Within r2SCAN+rVV10 with HSE06 band edges, Sn on Zn's site in MgZnSe2 [P-4m2] (an ordered alloy, in the growth that favours it most, with chemical potentials relative to the elements of 0 eV for Sn and -0.7 eV for Zn) (remark: not checked against measurements) is found to have a charge-state +2 formation energy (EF at the VB maximum) of -1.56 eV, a charge-state +1 formation energy (EF at the VB maximum) of -0.37 eV, a charge-state 0 formation energy (EF at the VB maximum) of 1.23 eV, a charge-state -1 formation energy (EF at the VB maximum) of 4.54 eV, a charge-state -2 formation energy (EF at the VB maximum) of 8.11 eV and a defect formation energy with EF halfway between the VBM and CBM of 1.10 eV.
Au on Si's site next to Bi on Si's site in diamond cubic Si [Fd-3m] (charge +1, spin 3/2, about C3v symmetry, nucleus: Si with 4 Si at 2.34 to 2.36 Å, 3.91 Å from the atom with the most spin, mean of 6 alike) was studied in PBEsol on HSE06 geometries (remark: the ground state is unsure; not a gapped ground state in this method), where its integrated spin magnetization in the atom's Voronoi volume equals 0.041 electrons.
Within LAK on r2SCAN geometries, an O atom (bonded to 1 In and 2 Ga; 2.69 Å from the defect) at an O vacancy with one H 3.2 Å away (charge -1; as H on metal; the missing O was bonded to 3 In and 1 Ga; the metals nearest to the vacant site are Ga at 1.7 Å, In at 1.8 Å, In at 2.5 Å, Ga at 3.6 Å and Ga at 3.7 Å) in a-InGaO (In:Ga = 1:1) (remark: such values missed their lab check; a learned potential made the glass; metals trap two of the electrons, and in HSE06 such forms are almost never as stable as charge +1) is found to have a ¹⁷O quadrupole coupling C_Q (eQV_zz/h) of 3.85 MHz.
A loss peak (mostly the symmetric C-H stretch of CH3 bonded to Si) in the infrared difference spectrum (after less before, reacting groups only, field normal to the surface, 20 cm-1 line width) of the step O-SiMe3* + HfCl4 → O-HfCl3* + SiMe3Cl (earlier: SiMe3(NMe2) binds at O-H and loses NMe2 as HNMe2) on Q³ α-cristobalite SiO₂(101) surface (4.9 SiOH nm⁻²) (1.6 nm² surface cell) was studied in r2SCAN+rVV10 (remark: not checked against measurements; the product may have lower forms), where its IR intensity loss per cell (equivalent single line of the same peak height) equals 2.1 km/mol.
A Ga atom (bonded to 4 O; to 5 O without the defect; 2.59 Å from the defect) at an O vacancy with one H 4.1 Å away (charge +1; as H on metal; the missing O was bonded to 3 Ga; the metals nearest to the vacant site are Ga at 2.2 Å, Ga at 2.6 Å, Ga at 2.9 Å, Ga at 3.1 Å and Ga at 3.1 Å) in a-InGaO (In:Ga = 1:5) was studied in DFT (r2SCAN) (remark: such values missed their lab check; a learned potential made the glass), where its ⁷¹Ga quadrupolar coupling constant C_Q equals 18.4 MHz and its quadrupolar asymmetry parameter ηQ equals 0.71.
Within HSE06-D3(BJ)//r2SCAN+rVV10, the etch step (*N)2SiF2 + HF(g) + HF(g) → (*N)SiF3 + *NH + HF(g) (HF breaking the Si-N back bond, with a second HF as the proton's relay; once the site has reacted with 1 HF) on (10-10) surface of β-Si₃N₄ terminated by NH₂ (4.5 nm⁻²) and NH (4.5 nm⁻²) (cell area 1.32 nm²) (remark: r2SCAN+rVV10 missed its lab check on barriers; a higher saddle may lie on the way) is found to have a TS energy relative to isolated reactants of 0.44 eV and a reverse barrier from the adsorbed products of 1.98 eV.
Within HSE06 ΔSCF on r2SCAN+rVV10 geometries, a surface Ga atom (bonded to 3 N, and to O of the adsorbate; level with the adsorbate-free surface's top heavy atom) beside intact adsorbed N2O on bare GaN (10-10) substrate (coverage 1.01 × 10¹⁴ cm⁻²) (remark: its lab check passed, but had no case like this; its calibration, in a metal, may not carry over) is found to have a Ga 2p3/2 binding energy (referenced to the vacuum level of the adsorbate-free surface, calibrated to one measured line) of 1122.01 eV.
Within DFT (PBEsol), Mg replacing Si at the (011) twin boundary in NiSi with the MnP structure (Γ = 1/0.66 atoms/nm²) (remark: not checked against measurements) is found to have a segregation energy at the most stable site, relative to a substitutional site in bulk NiSi (negative = favorable segregation) of 0.10 eV.